Calculations on the surface reaction HCOOH* → COOH* + H* on the (110) face of molybdenum with 1.1 preadsorbed C6H5CH3 per nm² (1.75 nm² cell) with optB88-vdW//rev-vdW-DF2 (remark: the same calculation in rev-vdW-DF2 missed its lab check on clean surfaces' barriers; the barrier may be too high, as the path starts above the reactants' lowest state) yield a forward barrier E_a,fwd, referenced to the adsorbed reactant of 0.44 eV and a reverse barrier referenced to the products adsorbed separately of 0.84 eV.
Calculations on HCHO* dissociation to HCO* + H* on the (110) face of Al-terminated D0₂₃ (ZrAl3-type) ZrAl3 with rev-vdW-DF2 (remark: not checked against measurements) yield a reaction energy relative to isolated adsorbed species, without coadsorbate interactions of 0.35 eV.
With r2SCAN+rVV10//rev-vdW-DF2, we obtain for Ru(hfac)2(CO)2 adsorbed on Ru(0001) precovered with 5.0 O per nm² (1.59 nm² cell, hfac: hexafluoroacetylacetonate) (remark: the same calculation in rev-vdW-DF2 missed its lab check on clean surfaces) an E_ad (negative = bound) of -3.16 eV and a ΔΔE_ads vs. clean surface (positive = weaker binding) of 1.29 eV.
Calculations on a near-interface V_N in a pseudomorphic Al0.5Ga0.5N/GaN(0001) heterostructure (6.0 Å into the Al0.5Ga0.5N from interface 1, the Ga face, (0001), of GaN against Al0.5Ga0.5N, at a site bonded to 2 Al + 2 Ga) with HSE06 (remark: one site in one model; this method missed its lab check) yield a Fermi level position above the GaN VBM where the stable charge state changes between +3 and +1 of 0.69 eV, a thermodynamic transition level (+3/+1), energy below the conduction band edge of GaN of 2.52 eV, a Fermi level position above the Al0.5Ga0.5N VBM where the stable charge state changes between +3 and +1 of 0.92 eV and a thermodynamic transition level (+3/+1), energy below the conduction band edge of Al0.5Ga0.5N of 3.23 eV.
Calculations on C on N's site next to a vacancy of N in θ-TaN (P-6m2) (in the lowest form on its migration path) with RPBE (remark: a rival form or path lies close; a doubtful electronic state; not checked against measurements) yield a relaxation volume of 1.0 Å³.
Calculations on an Al atom (in C2H6Al; bonded to 2 C, and to 2 O of the surface) of the adsorbed product of the step O-H* + AlMe3 → O-AlMe2* + CH4 on (0001) face of low quartz (α-SiO2), terminated by geminal silanols at 9.7 per nm² (coverage 0.70 per nm²) with r2SCAN ΔSCF on r2SCAN+rVV10 geometries (remark: its lab check passed, but had no case like this; its calibration, in a metal, may not carry over; the product may have lower forms) yield an Al 2p3/2 core-level binding energy (CLBE, from the surface's pre-adsorption vacuum level, aligned to one measured peak) of 78.73 eV.
Calculations on Ga on Al's site next to Hf on Al's site in α-Al2O3 (R-3c) (charge 0, spin 1/2, about C3 symmetry, nucleus: Al with 6 O at 1.80 to 2.00 Å, 2.91 Å from the atom with the most spin, mean of 3 alike) with r2SCAN on HSE06 geometries (remark: this charge is never the stable one; the isotropic part lacks core polarization) yield an isotropic ²⁷Al HFCC of -3.19 MHz and an axial part b of the aluminum-27 hyperfine interaction (A∥ = A_iso + 2b) of 0.51 MHz.
With r2SCAN on r2SCAN+rVV10 geometries, we obtain for a C atom (in CO; bonded to O, and to Co of the surface) of the adsorbed product of the step CCTBA → CO* + C11H10Co2O5* (CCTBA dissociates at its Co-C bond) on bare Co(0001) (coverage 1.19 per nm²) (remark: the product may have lower forms) a ground-state Bader charge of C of 0.82 e, a Bader atomic charge q(C) in the core-hole final state, hole charge counted of 0.14 e, a ground-state spin moment localized on C of -0.03 Bohr magnetons, a local spin moment of C in the presence of the core hole of -0.12 Bohr magnetons and an extra electrons in the adsorbate's Bader volumes with the core hole relative to the ground state (overestimate of charge transfer) of 1.12.